DFT results

| Crystal | Case | Functional | Remark | log10 γ (reaction probability per gas-phase collision with the surface, no blocking by the layer, 300 °C) |
|---|---|---|---|---|
| N$_{2}$O* → NO* + N* on Ru(0001) precovered with 4.9 C$_{2}$H$_{5}$/nm² | periodic surface cell of 1.02 square nanometres | harmonic transition-state theory on r2SCAN+rVV10//rev-vdW-DF2 | the same calculation in rev-vdW-DF2 missed its lab check on clean surfaces' barriers; the layer has a lower arrangement that the search missed; the layer rearranges into a higher form than its reference, and a lower one may exist; the search may have missed a lower arrangement of the layer; any barrier to entering the layer is left out | 0.0 |
| reaction MoH2Cp2* → MoHCp2* + H* on Mo(110) precovered with 10.3 CO per nm² | periodic surface cell of 1.75 square nanometres | harmonic transition-state theory on RPBE//rev-vdW-DF2 | any barrier to entering the layer is left out; may be too fast, as any rise to the separated fragments isn't counted | -32.7 |